{"compound": "rearranged form of amorphous Si3N4 with F and NH", "system": "one impact of a neutral 25 eV Br atom, incident along the normal, aimed at a point 0.1 Å from the highest Si atom, on a line that passes 0.69 Å from F 0.6 Å above the top and 0.10 Å from Si 0.8 Å below the top, slab at 0 K", "method": "PBEsol on r2SCAN geometries", "remark": "not checked against measurements; one trajectory, not a mean; a learned potential made the glass", "irreversible energy change: relaxed slab with the Br and all ejecta at rest, over the untouched slab and the free projectile [eV]": 3.81}
{"compound": "F/Si(100) at a coverage of 13.5 atoms/nm² (starting from the clean p(2×2) buckled-dimer surface)", "system": "one impact of a neutral 15 eV Ar atom, normal-incidence trajectory, lateral offset 0.72 Å from F (1.0 Å above top) and 1.81 Å from Si (0.2 Å below top), T = 0 K", "method": "PBEsol on r2SCAN geometries", "remark": "not checked against measurements; one trajectory, not a mean", "net energy change of the relaxed slab plus any departed species at rest, relative to the pristine slab and the free projectile [eV]": 1.78}
{"compound": "α-quartz SiO2(0001) with 9.7 geminal silanols per nm², after adding 5.6 HF per nm²", "system": "one impact of a neutral 50 eV Ar atom, incident along the normal, aimed at a point 0.1 Å from the highest Si atom, on a line that passes 0.63 Å from O 3.1 Å above the top and 0.63 Å from H 2.6 Å above the top, slab at 0 K", "method": "r2SCAN+rVV10 on r2SCAN geometries", "remark": "not checked against measurements; a longer run might end differently; one trajectory, not a mean", "net energy change of the relaxed slab plus any departed species at rest, relative to the pristine slab and the free projectile [eV]": 2.30}